Calculated properties

We ran r²SCAN+rVV10 on monoclinic Ta$_{2}$PtS$_{7}$ in C2/m, #12 and found that its bulk modulus B is 38 GPa.
We ran r²SCAN on tetragonal BaSr$_{3}$Zn$_{2}$ in P4mm, #99 and found that its bulk modulus B is 18 GPa.
We ran r²SCAN+rVV10 on rhombohedral Ba$_{4}$N$_{2}$F in R$\bar{3}$m, #166 and found that its bulk modulus B is 30 GPa.
When tetragonal Ti$_{3}$RhP$_{2}$ in P$\bar{4}$m2, #115 is calculated with r²SCAN, the bulk modulus B is 184 GPa.
When cubic V$_{6}$RuSi in Pm$\bar{3}$, #200 is calculated with r²SCAN, the bulk modulus B is 223 GPa.
We ran r²SCAN+U on FeCrIrO6 in P-31c and found that its bulk modulus B is 189 GPa.
We ran r²SCAN on orthorhombic TaAsTe in Immm, #71 and found that its bulk modulus B is 104 GPa.
We ran r²SCAN on LaSc4Ag5 in P4/mmm and found that its bulk modulus B is 80 GPa.